First-principles data

RaBe2P2 in #139 / r2SCAN / n(P 3p) per atom summed over filled states 4.2 / centre of gravity of the occupied P 3p states with respect to the top of the valence band -2.68 eV
C9H10NO9Sm in P-1 / r2SCAN+rVV10 / EFG tensor eigenvalue Vzz for N -3.96 ×10²¹ V/m² / electric field gradient asymmetry η at the nitrogen nucleus 0.55 / unsigned quadrupole coupling constant (QCC) of N 1.96 MHz / highest NQR transition frequency for N 1.74 MHz